Calculated properties

## HfTaC2 (space group P4/nmm), cell parameters taken from HfZrC2
GGA-PBEsol results
resistivity from phonons at 300 K (in the basal plane): 52.16 μΩ cm
resistivity from phonons at 300 K (along c): 42.61 μΩ cm
electron-phonon coupling constant λ: 1.022
electrons' mean free path at 300 K: 3.378 nm